Within r2SCAN meta-GGA, Ba2BN2F (space group Pnma, No. 62) is found to have a ρ_calc of 4.71 g/cm3, a decomposition energy (negative if stable) of -1 meV atom⁻¹ and an energy of cohesion of 5.42 eV per atom. a SrTiN2(001)/CaTiO3(010) junction was studied in r2SCAN+rVV10 with HSE06 band edges, where its hole barrier from the film into the substrate equals 1.57 eV and its electron barrier from the substrate into the film equals -0.441 eV. Within r2SCAN+rVV10 with HSE06 band edges, a GaSb(110)/ZnTe(110) junction is found to have a hole barrier from the film into the substrate of 0.791 eV and an electron barrier from the substrate into the film of -0.629 eV. In experiments on the interface of GaSb with ZnTe, the valence band offset is 0.34 eV (GaSb's edge is the higher, (110) face, crystalline ZnTe on GaSb(110), photoemission) and the conduction band offset is 1.25 eV (ZnTe's edge is the higher, (110) face, crystalline ZnTe on GaSb(110), photoemission). Within HSE06+SOC, the Ge0.875Sn0.125/Si0.78125Ge0.21875 heterojunction (substrate: Si0.375Ge0.625(001)) is found to have an electron barrier from the first layer into the second layer of -0.405 eV, a hole barrier from the first layer into the second layer of 0.873 eV and a computed band gap Eg of the second layer of 0.789 eV. Ni9Ge2Si (space group P4/mmm) was studied in r2SCAN meta-GGA (remark: the magnetic order is undecided), where its maximum on-site magnetic moment equals 0.07 μ_B, its magnetisation μ0M equals 0.03 T and its magnitude of the spin polarization at the Fermi level equals 36 %. AlN(10-10) covered by Ru(10-10), coincidence cell 2 was studied in r2SCAN+rVV10 (remark: this method failed a lab check: work of separation), where its work per unit area to separate the interface into two free surfaces equals 2.87 J/m^2. Within r2SCAN+rVV10, SrNb2O6(010) covered by KNbO3(010) is found to have a work per unit area to separate the interface into two free surfaces of 1.80 J/m^2, a smallest cross-interface atomic separation of 1.91 Å and an interface dipole potential step ΔV of -1.66 eV. Within HSE06+SOC, In0.4375Al0.5625As/In0.1875Ga0.8125Sb on In0.75Al0.25As(110) is found to have an electron barrier from the first layer into the second layer of 0.248 eV, a hole barrier from the first layer into the second layer of -1.08 eV, a computed band gap Eg of the first layer of 1.21 eV and a computed band gap Eg of the second layer of 0.382 eV. R-3m PtCoO2(0001) on F-43m ZnS(111)B, fit 2 was studied in r2SCAN+rVV10 with HSE06 band edges (remark: this method failed a lab check: a barrier's change between two metals on one substrate), where its n-type barrier height equals 1.32 eV and its p-type barrier height equals 2.09 eV. a NaBr(100)/AgBr(100) junction was studied in r2SCAN+rVV10 with HSE06 band edges, where its hole barrier from the film into the substrate equals -1.35 eV and its electron barrier from the substrate into the film equals 2.05 eV. Within r2SCAN+rVV10, Fm-3m Ag(110) on Pm-3m Ca3SnO(110) is found to have a smallest cross-interface atomic separation of 2.70 Å and an interface dipole potential step ΔV of 1.92 eV. Within r2SCAN+rVV10 with HSE06 band edges, a CaS(100)/ZnAl2Se4(100) junction is found to have a hole barrier from the film into the substrate of 2.12 eV and an electron barrier from the substrate into the film of 2.29 eV. Within r2SCAN+rVV10, P6/mmm YCu5(10-10) on Pbca ZnSb(001) (remark: this method failed a lab check: work of separation) is found to have a work per unit area to separate the interface into two free surfaces of 1.72 J/m^2. Within r2SCAN with HSE06 band edges, Ni2Ge on top of InGaAs2(110) (remark: this method failed a lab check: a barrier's change between two contacts on one III–V crystal; this method failed a lab check: a barrier's change between two nitrides or other such compounds on Si or Ge) is found to have an n-type barrier height of -0.179 eV and a p-type barrier height of 0.698 eV. Within r2SCAN+rVV10 with HSE06 band edges, P63/mmc MoTe2(0001) on R-3m RbHoSe2(0001) (remark: 4f levels left out) is found to have a hole barrier from the film into the substrate of -0.961 eV and an electron barrier from the substrate into the film of -2.32 eV. rhombohedral BaTiO3(11-20) covered by KMgF3(100), coincidence cell 2 was studied in r2SCAN+rVV10, where its work per unit area to separate the interface into two free surfaces equals 0.860 J/m^2, its smallest cross-interface atomic separation equals 2.02 Å and its interface dipole potential step ΔV equals 0.0378 eV.